crystal  symmetry  case  method  remark  result
Ce2O2Te  I4/mmm  -  GGA-PBE  -  net moment 0.40 μB/atom
Au2InSnBi2  R3m  -  SevenNet-0 (machine-learned potential)  without LO-TO splitting  top optical phonon 93 cm-1
(11-20)-oriented FePdSi$_4$ surface  No. 166  3.8 Å film  r2SCAN+rVV10  doubtful  work function 4.74 eV
L12 HfRh$_3$  -  Ti on the Hf site, 1 in 8  GGA-PBE  -  density of states within about 0.4 eV of the Fermi level 0.908 states/eV per atom
GaAlPSb  No. 160  -  GGA-PBE  -  elastic constant C33 126.4 GPa; elastic constant C44 31.57 GPa
MnSnO$_3$  No. 155  -  GGA-PBEsol  not the ground state  density 6.173 g/cm³; mean distance to the nearest neighbour 2.072 Å; lattice constant a 5.372 Å; lattice constant c 14.32 Å; mean distance from Mn to its 6 nearest neighbours 2.187 Å
Ti$_3$TaAl$_8$  No. 8  neutral N at an interstitial site, 24-atom cell  GGA-PBEsol  -  density of states within about 0.4 eV of the Fermi level 0.472 states/eV per atom
NiCuAl2  P4/mmm  (110) surface, 4.1 Å film  WC  -  density of states within about 0.2 eV of the Fermi level 0.358 states/eV per atom